With rev-vdW-DF2, we obtain for an ordered monolayer of the thiol C18H38S (R-SH → RS* + ½ H2, R = octadecyl) on Ni(111) (clean surface) (packing density 3.85 molecules/nm², 1 per supercell) a number of tail bonds in the gauche conformation of 0 per cell, an average number of bonds formed with the substrate of 3 per molecule and a mean bond length between adsorbate S and surface Ni of 2.20 Å.
Calculations on an ordered monolayer of the carboxylic acid C7H5F9O2 (R-COOH → RCOO* + ½ H2, R = 1H,1H,2H,2H-perfluorohexyl) on Ru(0001) (clean surface) (packing density 2.27 molecules/nm², 1 per supercell) with rev-vdW-DF2 yield a number of tail bonds in the gauche conformation of 0 per cell, an average number of bonds formed with the substrate of 2 per molecule and a mean bond length between adsorbate O and surface Ru of 2.09 Å.
With rev-vdW-DF2, we obtain for an ordered monolayer of the aminosilane C12H29NSi (O-H* + R-SiMe2(NMe2) → O-SiMe2R* + HNMe2, R = octyl) on hydroxylated wurtzite ZnO(0001), with 5.6 bridging OH per nm² (packing density 2.22 molecules/nm², 2 per supercell) (remark: the polar slab has an unscreened field) a number of tail bonds in the gauche conformation of 0 per cell, an average number of bonds formed with the substrate of 1 per molecule and a mean bond length between adsorbate Si and surface O of 1.65 Å.